Simulation summary

HSE06 hybrid DFT predicts that ScAuSn (space group P63/mmc) (remark: doubtful: it includes the strain energy of another functional's geometry) has a structural energy difference relative to the P-62m form of 60.27 meV atom⁻¹.